Computed values

Calculations on the GeSiN₂O(010) surface [Cc] (11.4 Å slab) with PBE yield a γ_surf of 1.73 J m⁻². Calculations on a sheet of InSe [R3m] (2-layer) with r²SCAN+rVV10 yield an ionisation energy of 5.93 eV. With revPBE+D3(BJ), we obtain for the zinc-blende GaBi(110) surface (13.4 Å slab) (remark: doubtful) a DOS within ~0.2 eV of EF of 0.042 states/eV per atom. Calculations on the neutral In vacancy (site 2 of 3) in ordered In₀.₅Al₀.₅As [P1] (pure-element reservoirs, 24-atom supercell) with SevenNet-l3i5 (machine-learned potential) yield a formation energy of 1.89 eV. With PBEsol, we obtain for the SrNi₂Ge₂(100) surface [I4/mmm] (4.2 Å slab) (remark: doubtful: it includes the strain energy of another functional's geometry) a γ_surf of 1.12 J m⁻². Calculations on the (010) surface of WMo [Pmm2] (6.7 Å film) with PBEsol yield a workfunction of 4.88 eV. With revPBE+D3(BJ), we obtain for sphalerite-type CdSe a theoretical band-gap energy of 0.70 eV. In the lab, it shows a band gap of 1.7 eV (sphalerite, 300 K, direct). Calculations on the Nb₂Mo₃(100) surface [C2/m] (13.0 Å slab) with PBEsol yield a γ_surf of 3.23 J m⁻². Calculations on HfTa3WC5 [Imm2] with PET-MAD-S 1.6 (machine-learned potential) yield a volume per atom of 11.2 Å³/atom. With PBE+D3(BJ), we obtain for a sheet of Sn3Se2S4 [P-1] (2 layers) a mean distance to the closest neighbouring atom of 2.609 Å, a thickness t measured between outermost atomic centres of 9.166 Å and an avg. interlayer spacing of 5.906 Å. With r2SCAN, we obtain for Mg₃ZnSe₃S [Cm] a theoretical band-gap energy of 2.82 eV. With PW91, we obtain for Ca₃Ag₃AsP₂ [P3] a theoretical HOMO-LUMO gap of 0.053 eV.